RuOs (C2/m) by PW91 (remark: doubtful: it includes the strain energy of another functional's geometry) -> energy of mixing from Os and Ru in the P63/mmc structure -7.453 meV/atom